First-principles data

At the r2SCAN+rVV10 level, Ba2YMnS5 in Cmc21 shows a Ba 5p orbital occupancy per atom of 6.0, a Ba 5p-band center vs. VBM (occupied states) of -11.96 eV, an Y 4d orbital occupancy per atom of 1.8, a Mn 3d orbital occupancy per atom of 5.4, a Mn 3d-band center vs. VBM (occupied states) of -2.75 eV and a S 3p orbital occupancy per atom of 5.0.

At the DFT (r2SCAN) level, ScHf2Sn2 in P4/mbm shows a Sn 5p orbital occupancy per atom of 3.0 and an occupied Sn 5p band center relative to the Fermi level of -2.97 eV.

According to DFT (r2SCAN), Ni6GeTe2 in I4mm has a Te 5s orbital occupancy per atom of 1.8, an occupied Te 5s band center relative to the Fermi level of -12.64 eV, a Te 5p orbital occupancy per atom of 4.3 and an occupied Te 5p band center relative to the Fermi level of -4.71 eV.

According to DFT (r2SCAN), Mg5Ga2Sn in I4/mcm has a Sn 5p orbital occupancy per atom of 4.1 and an occupied Sn 5p band center relative to the Fermi level of -2.72 eV.

According to r2SCAN+rVV10, Dy6FeTe2 in P-62m has a Dy 5d orbital occupancy per atom of 2.2, an occupied Dy 5d band center relative to the Fermi level of -1.70 eV, a Fe 3d orbital occupancy per atom of 6.7, an occupied Fe 3d band center relative to the Fermi level of -2.40 eV, a Te 5s orbital occupancy per atom of 1.6 and an occupied Te 5s band center relative to the Fermi level of -12.64 eV.

According to DFT (r2SCAN), BaRh3Ga2 in P6/mmm has a Ga 4p orbital occupancy per atom of 2.1 and an occupied Ga 4p band center relative to the Fermi level of -3.08 eV.

According to DFT (r2SCAN), Sc2HfTaC4 in P2/m has a Sc 3d orbital occupancy per atom of 1.8, a Hf 5d orbital occupancy per atom of 2.8, a Ta 5d orbital occupancy per atom of 3.5, a C 2p orbital occupancy per atom of 3.3 and an occupied C 2p band center relative to the Fermi level of -2.18 eV.

According to r2SCAN+rVV10, (N2H6)(HPO3F)2 in C2/c has an O 2p orbital occupancy per atom of 5.0, an O 2p-band center vs. VBM (occupied states) of -2.28 eV, a F 2p orbital occupancy per atom of 5.5 and a F 2p-band center vs. VBM (occupied states) of -4.61 eV.

At the r2SCAN+rVV10 level, Rb3TeBr in Pnma shows a Rb 4p orbital occupancy per atom of 6.0, a Rb 4p-band center vs. VBM (occupied states) of -11.22 eV, a Te 5s orbital occupancy per atom of 1.8, a Te 5s-band center vs. VBM (occupied states) of -8.71 eV, a Te 5p orbital occupancy per atom of 5.4 and a Te 5p-band center vs. VBM (occupied states) of -0.34 eV.

According to DFT (r2SCAN), CdSn4(PO4)6 in R-3 has a Cd 4d orbital occupancy per atom of 10, a Cd 4d-band center vs. VBM (occupied states) of -6.61 eV, a Sn 5s orbital occupancy per atom of 0.6, a Sn 5s-band center vs. VBM (occupied states) of -8.17 eV, a Sn 5p orbital occupancy per atom of 0.9 and a Sn 5p-band center vs. VBM (occupied states) of -5.56 eV.

According to DFT (r2SCAN), CsCdPdF5 in Imma has a F 2p orbital occupancy per atom of 5.7 and a F 2p-band center vs. VBM (occupied states) of -4.55 eV.

According to DFT (r2SCAN), Y6Ga2S3 in C2/m has an Y 4d orbital occupancy per atom of 2.0, an occupied Y 4d band center relative to the Fermi level of -2.43 eV, a Ga 4s orbital occupancy per atom of 1.2, an occupied Ga 4s band center relative to the Fermi level of -6.01 eV, a Ga 4p orbital occupancy per atom of 2.5 and an occupied Ga 4p band center relative to the Fermi level of -1.26 eV.

At the DFT (r2SCAN) level, RbKIn2Pb2 in P4mm shows an In 5p orbital occupancy per atom of 1.8, an occupied In 5p band center relative to the Fermi level of -3.16 eV, a Pb 6s orbital occupancy per atom of 1.6, an occupied Pb 6s band center relative to the Fermi level of -8.36 eV, a Pb 6p orbital occupancy per atom of 2.9 and an occupied Pb 6p band center relative to the Fermi level of -1.97 eV.

At the r2SCAN+rVV10 level, Rb2CeAg2S4 in C2/m shows a Rb 4p orbital occupancy per atom of 6.0, a Rb 4p-band center vs. VBM (occupied states) of -10.84 eV, an Ag 4d orbital occupancy per atom of 9.8, an Ag 4d-band center vs. VBM (occupied states) of -3.68 eV, a Ce 5d orbital occupancy per atom of 2.2 and a Ce 4f orbital occupancy per atom of 1.0.

At the r2SCAN+rVV10 level, Sr2As in Fm-3m shows an As 4s orbital occupancy per atom of 1.8, an occupied As 4s band center relative to the Fermi level of -10.91 eV, an As 4p orbital occupancy per atom of 4.9 and an occupied As 4p band center relative to the Fermi level of -2.90 eV.

At the DFT (r2SCAN) level, MgZr2Rh in P4mm shows a Zr 4d orbital occupancy per atom of 3.1, an occupied Zr 4d band center relative to the Fermi level of -1.60 eV, a Rh 4d orbital occupancy per atom of 8.5 and an occupied Rh 4d band center relative to the Fermi level of -2.73 eV.